Calculated properties

| crystal | symmetry | case | method | remark | result |
|---|---|---|---|---|---|
| pristine monoclinic HfO2(001) | - | C atom (bonded to 3 H and Al; C-Al 1.98 Å) of intact adsorbed AlMe3, at a coverage of 0.95/nm² | r2SCAN ΔSCF on r2SCAN+rVV10 geometries | its lab check passed, but had no case like this; the surface is metastable, as it has a lower form; at best metastable, as a reacted form is lower | C 1s BE (vs. E_vac of the adsorbate-free surface, one-point calibration to experiment) 288.54 eV |
| the reaction Si2H6* + F* → SiH3SiH2* + HF* on Si-terminated tetragonal MoSi2(112) precovered with 14.5 F per nm² | - | 1.24 nm² cell | rev-vdW-DF2 | not checked against measurements; the surface itself rearranges; the layer rearranges into a lower form than its reference; an adsorbed state may be short-lived; the layer rearranges into a higher form than its reference, and a lower one may exist; the layer has a lower arrangement that the search missed; may include a further rebuilding of the surface | ΔE_rxn (species adsorbed separately) 1.28 eV |
| bare Ni(111) | - | ordered monolayer of the carboxylic acid C13H10O2 (R-COOH → RCOO* + ½ H2, R = biphenyl-4-yl) | rev-vdW-DF2 | not checked against measurements; a small difference, which magnifies errors | differential reaction energy per molecule from 3.21 to 3.85 molecules/nm² (negative = favorable) -2.1 eV; differential reaction energy per molecule from 3.85 to 4.81 molecules/nm² (negative = favorable) -1.5 eV |
| H-passivated Ge(110), one H per top Ge, with 8.8 nm⁻² O added by adsorption | - | removal of one surface atom as GeO(g), surface area of 1.36 nm² per cell | HSE06//r2SCAN+rVV10 | not checked against measurements; an upper bound | lowest removal energy found among the sites, with any ligands supplied by the surface 4.13 eV |
| Si2N2O | Cmc21 | F on O's site next to O on N's site, charge +1, spin 1/2, about C1 symmetry, nucleus: N with 3 Si at 1.71 to 1.75 Å, 1.71 Å from the atom with the most spin | HSE06 | this charge is never the stable one | a_iso(¹⁴N) 20.9 MHz; ¹⁴N anisotropic hyperfine constant b (A∥ = a + 2b) 2.82 MHz; ¹⁴N quadrupole coupling constant e²qQ/h -2.15 MHz; electric field gradient asymmetry parameter 0.25; net unpaired spin inside the atomic Voronoi polyhedron 0.054 electrons; s-orbital spin population in the atom's PAW sphere 0.007 electrons |
| amorphous phase of In-Ga-Zn-O with 3:2:1 cation stoichiometry | - | O atom (bonded to 4 In at 2.20 to 2.23 Å), sample 8, generated by quenching, no defect introduced | r2SCAN | such values missed their lab check; a learned potential made the glass | ¹⁷O QCC (C_Q) -1.95 MHz; quadrupolar asymmetry parameter ηQ 0.54 |
| clean β-Si3N4(0001) surface | - | surface Si atom (bonded to 3 N, and to O of the adsorbate; 0.2 Å below the adsorbate-free surface's top heavy atom) beside intact adsorbed N2O, at a coverage of 0.67/nm² | r2SCAN ΔSCF on r2SCAN+rVV10 geometries | its lab check passed, but had no case like this; the surface is metastable, as it has a lower form | Si 2p3/2 BE (vs. E_vac of the adsorbate-free surface, one-point calibration to experiment) 108.20 eV; Si 2p3/2 binding energy shift relative to the substrate peak 1.39 eV; initial-state contribution to the Si 2p3/2 core-level shift relative to the substrate peak 1.26 eV; Si 2p3/2 final-state shift vs. the substrate line 0.13 eV |
| glassy SrTiO3 | - | reaction Ti-O + NH3 → Ti-NH2 + H-O of one molecule with one Ti-O bond, at one 1.92 Å bond picked as typical, with the attacked Ti bonded to 5 O, and the leaving O to 3 Ti and 2 Sr at angles of 84°, 92°, 102° and 114° to the bond, with the molecule beside it, before it reacts | r2SCAN+rVV10 | a learned potential made the glass; other bonds change too | Bader charge on Ti at the site of attack 2.20 e; Bader charge q(O) of the leaving atom -1.23 e; AIM charge on the nitrogen atom from the reactant molecule -1.46 e; atoms-in-molecules (AIM) net charge of the transferred hydrogen 0.42 e |
| NiCl2(10-14) with one added NiCl2 unit | - | reaction Ni* + 2 Cl* + en(g) → NiCl2(en)(g) (en = ethylenediamine) at the added Ni atom (originally bonded to 4 Cl), surface area of 1.44 nm² per cell | RPBE//r2SCAN+rVV10 | not checked against measurements; its electronic state is in doubt | overall reaction energy, normalized per atom removed -1.21 eV |
| H2O2(ads) → OOH(ads) + H(ads) on Ir(111) at a Cl precoverage of 7.8 nm⁻² | - | in-plane cell area 1.03 nm² | harmonic transition-state theory on RPBE//rev-vdW-DF2 | the layer rearranges into a higher form than its reference, and a lower one may exist; the search may have missed a lower arrangement of the layer; may be too fast, as any rise to the separated fragments isn't counted; a reactant or product has no intact minimum | log10 of the reactive sticking coefficient at 300 °C, neglecting site blocking by the layer -14.9 |
| gaseous Ru(CO)5 | - | name: pentacarbonylruthenium | binary-encounter-Bethe (BEB) theory on G0W0 levels//ωB97X-D3(BJ) | not checked against measurements | electron-impact ionisation rate coefficient for Maxwellian electrons at kT = 2 eV 6e-16 m³/s; electron-impact ionisation rate coefficient for Maxwellian electrons at kT = 3 eV 4e-15 m³/s; electron-impact ionisation rate coefficient for Maxwellian electrons at kT = 5 eV 2.3e-14 m³/s; electron-impact ionisation rate coefficient for Maxwellian electrons at kT = 10 eV 1.2e-13 m³/s |
| W(110) without adsorbates | - | one impact of a neutral 75 eV Ar atom, incidence: normal, aim offset: 0.1 Å from the highest W, impact parameters: 0.10 Å (W, top) and 1.48 Å (W, 2.1 Å below top), slab: 0 K, depth origin: highest host atom (negative = above) | r2SCAN molecular dynamics | one trajectory, not a mean | instantaneous penetration depth of the projectile at 0.7 fs -4.27 Å; instantaneous penetration depth of the projectile at 4.1 fs -3.62 Å; instantaneous penetration depth of the projectile at 7.5 fs -2.97 Å; instantaneous penetration depth of the projectile at 10.9 fs -2.32 Å; instantaneous penetration depth of the projectile at 14.4 fs -1.67 Å; instantaneous penetration depth of the projectile at 18.5 fs -1.17 Å |